Simulation summary

Task: estimate the r2SCAN result for orthorhombic ScMg3Si4 (scandium magnesium silicide) (Pmm2, orthorhombic).
Answer: shear modulus 40 GPa and Young's modulus 102 GPa

Q: What does r2SCAN give for trigonal ordered Ba0.75Sr0.25Si2 (P-3m1, trigonal)?
A: The shear modulus is 41 GPa and the Young's modulus is 99 GPa.